Calculated properties

| Formula | Space group | Method | Result |
|---|---|---|---|
| K2MnGeTe4 | I-42m | r²SCAN+rVV10 | mean Bader charge (K) 0.79 e; mean Bader charge (Mn) 0.96 e; mean Bader charge (Ge) 0.45 e; mean Bader charge (Te) -0.75 e |
| rhombohedral ordered Mg1.5Zn3.5Ga | R-3m | r²SCAN | mean Bader charge (Mg) 1.56 e; mean Bader charge (Zn) -0.51 e; mean Bader charge (Ga) -0.54 e |
| CeRuH4 | Cmcm | r²SCAN | mean Bader charge (Ce) 1.79 e; mean Bader charge (Ru) -0.03 e; mean Bader charge (H) -0.44 e |
| tetragonal ZnAu3Mg2 | P4/mmm | r²SCAN | mean Bader charge (Mg) 1.63 e; mean Bader charge (Au) -1.27 e; mean Bader charge (Zn) 0.57 e |